r²SCAN on r²SCAN+rVV10 geometries run on bare Ge(100) slab with p(2×2) dimer buckling, Mg atom (in C5H5Mg; bonded to 5 C, and to 2 Ge of the surface) of the adsorbed product of the step MgCp2 → Mg(C5H5)* + C5H5*, surface concentration Γ = 0.78 nm⁻² (remark: the product may have lower forms) finished: Bader charge of Mg (ground state) = 1.57 e, Bader charge of Mg (with the core hole, counting its charge) = 1.50 e, adsorbate's gain of Bader electrons with the core hole (which overstates the charge transfer) = 0.75
rev-vdW-DF2 run on SiHCl3* → SiHCl2* + Cl* on the Si-terminated NbSi2(10-12) surface with 3.9 CH3O/nm² preadsorbed, surface cell area 1.53 nm² (remark: this method missed its lab check on clean surfaces' barriers; it may split as it lands; the path may rise further; only an estimate, as no saddle converged) finished: activation barrier from the adsorbed reactant = 0.42 eV
LAK run on Ta vacancy in a stack of amorphous SiO2 between TaN(001) electrodes with 4.0 more O per nm², interface 1, electrode-side interfacial plane, coordination 5 N + 1 O, 8.0×10^13 cm^-2 (remark: one site in one model; includes another atom's leaving its site; not checked against measurements) finished: formation energy at the electrode's Fermi level (against bcc Ta) = -0.52 eV
HSE06 on r²SCAN geometries run on non-crystalline Ga-Zn oxide of metal composition Ga:Zn = 1:2, Zn atom (neighbours O at 1.89, 1.91 and 1.92 Å; nearest metal Zn at 2.82 Å; 2.14 Å from the defect) at an O vacancy holding one H (charge 0; as H on metal; the missing O was bonded to 1 Ga and 3 Zn; nearest metals Zn at 1.7 Å, Zn at 2.0 Å, Zn at 2.1 Å, Ga at 2.2 Å and Zn at 3.3 Å) (remark: a learned potential made the glass; this form is never the stable one in HSE06) finished: net s spin on the atom (in its PAW sphere) = 0.017 electrons, net p spin on the atom (in its PAW sphere) = 0.030 electrons, net d spin on the atom (in its PAW sphere) = 0.016 electrons
HISS run on HfSiO4 (I41/amd), Ni on Hf's site, net spin 2 μB at charge 0 and 3 μB at charge -1 (remark: such values missed their lab check) finished: relaxation energy (charge 0, from the geometry of charge -1) = 1.80 eV, relaxation energy (charge -1, from the geometry of charge 0) = 5.40 eV
rev-vdW-DF2 run on the transition state for diffusion of F into the Al-terminated θ-CuAl2(001) surface, the most weakly bound atom of an adsorbed layer of 5.5 F atoms/nm² (4 per cell), with the others left on the surface, between its most stable site on the surface and that up to 2.15 Å deep (remark: the saddle leads to a state with another adatom moved) finished: vibrational frequency of F in the fixed host (lower of two modes across the path) = 225 cm⁻¹, vibrational frequency of F in the fixed host (higher of two modes across the path) = 232 cm⁻¹
harmonic transition-state theory on rev-vdW-DF2 run on I-precovered Ir(111) (5.8 × 10¹⁴ I cm⁻²): H2* → 2 H*, surface cell area 1.03 nm² (remark: this method missed its lab check on clean surfaces' barriers; an adsorbed state may be short-lived; only a state on top of the layer, and a chemisorbed one may have been missed; no saddle, as the path falls straight to the products) finished: log10 of the forward rate constant in s⁻¹ (200 °C) = 11.2, log10 of the forward rate constant in s⁻¹ (300 °C) = 11.1, log10 of the forward rate constant in s⁻¹ (400 °C) = 11.0
DFT-r2SCAN run on gallium(III) nitride (GaN) (P63mc), Ni_i at a pure-edge threading dislocation with b = 1/3⟨11-20⟩, Burgers vector 1/3⟨11-20⟩, line along [0001], glide plane (1-100), core structure: 8 ring, one defect per 10.4 Å of line (remark: an electronic state is unsure) finished: distance from Ni to its nearest atom (in the bulk, charge +1) = 1.84 Å, Löwdin charge of Ni (in the bulk, charge +1) = 0.88 e, Hirshfeld moment of Ni (in the bulk, charge +1) = 0.73 μB
RPBE//r²SCAN+rVV10 run on NiF2 bulk (P42/mnm), etch reaction NiF2(s) + 2 HNMe2(g) → Ni(NMe2)2(g) + 2 HF(g) (remark: only r2SCAN+rVV10 has a lab check's verdict; its electronic state is in doubt) finished: overall reaction energy per atom removed = 1.83 eV
PBEsol on r²SCAN geometries run on amorphous SiO2 with 1.4 free OH per nm², one impact of a neutral 25 eV Kr atom, incident along the normal, aimed at a point 0.1 Å from the highest Si atom, on a line that passes 1.28 Å from O at the top and 1.96 Å from H 0.1 Å above the top, slab at 0 K (remark: not checked against measurements; one trajectory, not a mean; a learned potential made the glass) finished: lasting energy change (of the relaxed slab and whatever left it, at rest, over the untouched slab and the free projectile) = 3.41 eV
HSE06 on r²SCAN geometries run on amorphous In-Ga-Zn oxide (In:Ga:Zn = 3:1:1), O atom (bonded to 3 In and 1 Ga; 3.29 Å from the defect) at an O vacancy with one H 2.2 Å away (charge -1; as H on metal; the missing O was bonded to 4 In; the metals nearest to the vacant site are In at 1.8 Å, In at 2.0 Å, In at 2.4 Å, In at 2.6 Å and In at 3.7 Å) (remark: such values missed their lab check; a learned potential made the glass; it may ionize in a larger cell; metals trap two of the electrons, and in HSE06 such forms are almost never as stable as charge +1; the sign means little, as η is near 1) finished: quadrupole coupling C_Q of ¹⁷O = -2.37 MHz
DFT-r2SCAN run on amorphous In2O3, 17 non-hydroxyl O atoms (those within 4 Å of the defect) at two interstitial H from a split H2 (charge 0; as one H on metal and a hydroxyl; the metals nearest to either H are In at 1.7 Å, In at 2.7 Å, In at 2.8 Å, In at 2.9 Å and In at 3.2 Å) (remark: not checked against measurements; a learned potential made the glass; includes a lasting rearrangement of the glass) finished: mean initial-state O 1s binding-energy shift (relative to the same atoms without the defect) = -0.01 eV
DFT-HSE06 run on silicon-I, gallium-manganese pair (Ga_Si–Mn_i), spin magnetic moments of 5 and 4 μB in charge states +1 and 0, respectively (remark: such energies were too low in their lab check) finished: vertical emission energy if radiative (electron capture at charge +1) = 0.18 eV, vertical photoionization energy (electron release from charge 0) = 0.34 eV, vertical emission energy if radiative (hole capture at charge 0) = 0.80 eV, vertical photoionization energy (hole release from charge +1) = 0.96 eV
r²SCAN ΔSCF on r²SCAN+rVV10 geometries run on La2O3(0001) (hexagonal phase, clean surface), C atom (bonded to 2 O and C, and to O and La of the surface) of intact adsorbed acetic acid, surface concentration Γ = 0.83 nm⁻² (remark: not checked against measurements; at best metastable, as a reacted form is lower) finished: initial-state part of the C 1s shift (relative to C bonded to 2 O and C in gaseous AcOH) = -0.04 eV
r²SCAN+rVV10 run on initially bare Rh(100), after adsorbing 20.9 Cl per nm², reaction Cl(g) → Cl(surface), 1.15 nm² cell (remark: this method missed its lab check; a rebuilt layer, which a real surface needn't reach; its electronic state is in doubt; r2SCAN+rVV10's magnetism here may be an artefact) finished: mean reaction energy (from zero up to this coverage) = -2.71 eV
PBE0-D3(BJ)/SMD//B3LYP-D4 run on splitting of the Ge-Ge bond by aqueous F⁻ in the Ge(GeH3)(OH)F-GeH3 cluster representing germanium, 3 additional explicit water molecules, 1 M etchant, associative pathway, not the lowest path found (remark: this method missed its lab check; rough, as a constrained structure stands in for a saddle; ωB97M-V's barriers for Ge and SiGe are far above those from measured etch rates) finished: Gibbs energy barrier at 25 °C (largest rise from the reactants or any minimum reached first) = 119.9 kJ/mol